DFT results

tetragonal Sr2OPo in P4/nmm, No. 129, neutral Sr vacancy defect (10-fold site), 32-atom cell, from the pure elements
functional: r²SCAN
formation energy: 5.9 eV

rhombohedral Sb4SiSe7S in R3m, No. 160
functional: MS2
formation energy: -0.3 eV/atom

1T-TiTe2, substitutional vanadium impurity at the Ti site, 1 in 9
functional: rev-vdW-DF2
substitution energy: 1.3 eV

orthorhombic Nb8Fe in Fmmm, No. 69, (001) surface, 20.5 Å film
functional: N12
remark: doubtful: it includes the strain energy of another functional's geometry
surface energy: 2.5 J/m2

BaMg2Sb2 in C2/c, Se substituting for Sb, 1 in 16
functional: HISS
remark: doubtful
net spin moment of the cell: 1 μB

orthorhombic RuAl2 in Fddd, No. 70, substitutional Hf impurity at the Al site, 1 in 16
functional: LDA
remark: doubtful: it includes the strain energy of another functional's geometry
substitution energy: 1.5 eV

CaGa2SnO6 in R-3
functional: evGW0@PBEsol
calculated band gap: 5.5 eV

trigonal RhCoCu2Al6 in P3m1, No. 156, substitutional Ge impurity at the Al site (next to 6 Al, 1 Co, 1 Cu and 3 Rh), 1 in 18
functional: SevenNet-0 (machine-learned potential)
substitution energy: 0.6 eV

Pb7SnS8 in P1
functional: PBEsol
lattice constant a: 8.308 Å
lattice constant b: 8.319 Å
lattice constant c: 11.80 Å

tetragonal Ca3Pd2Ag in P4/mmm, No. 123, neutral Ca vacancy defect (13-fold site), 24-atom cell
functional: r²SCAN
mean outward shift of the defect site's first shell of neighbours: -0.123 Å
largest shift of a host atom: 0.800 Å

monoclinic Cd3Zn4O7 in Cm, No. 8, substitutional Al impurity at the Zn site (site 4 of 4), 1 in 8
functional: HSE06
calculated widest gap near the Fermi level: 1.405 eV
calculated gap between filled and empty levels: 0.000 eV

trigonal BaBi2O6 in P-31m, No. 162, (10-11) surface, 3.7 Å film
functional: r2SCAN+rVV10
ionization potential: 6.7 eV